First-principles data

Compound & Case & Functional & Remark & Ga 1s binding energy shift in the initial-state approximation, relative to the Ga mean in the pristine film [eV] & Ga 1s BE shift (initial state only, same atom, defective minus pristine) [eV] \\
\hline
amorphous InGaZnO4 & Ga atom (bonded to 5 O; 2.99 Å from the defect) at an O vacancy (charge 0; the missing O was bonded to 2 Ga and 1 Zn; nearest metals Ga at 1.1 Å, Zn at 2.1 Å, Ga at 2.8 Å, Ga at 3.0 Å and Ga at 3.2 Å) & r2SCAN & not checked against measurements; a learned potential made the glass; with the core hole its sign may differ & 0.48 & 0.36 \\